DFT results

- Mo(110)-(2×1) with 0.5 ML of O in threefold hollow sites, surface Mo atom (bonded to O and 10 Mo, and to O and Mo of the adsorbate; 1.3 Å below the adsorbate-free surface's top heavy atom) beside intact adsorbed MoO2Cl2, surface coverage 0.89 nm⁻²: r2SCAN+rVV10 (remark: partly dissociated, with a bond stretched by over 18%) molybdenum–oxygen bond length 2.13 Å, length of the shortest molybdenum–molybdenum bond 2.60 Å, longest Mo–Mo bond 3.17 Å, substrate–adsorbate bond distance d(Mo–O) 2.04 Å, bond length from surface Mo to adsorbate Mo 2.63 Å